ScZr2Sn in No. 63 by r2SCAN meta-GGA -> density 6.42 g/cc, energy relative to competing phases 62 meV per atom, cohesive energy per atom 5.08 eV/atom, DOS at the Fermi level 0.84 per eV per atom
AuCl in No. 67 by r2SCAN meta-GGA -> conduction-band effective mass 1.12 m0
LiCa2Mg3 in No. 194 by r2SCAN meta-GGA -> E_f -0.1 eV/atom
PtCuSn2 in No. 164 by r2SCAN meta-GGA -> cell volume per atom 20 Å3/atom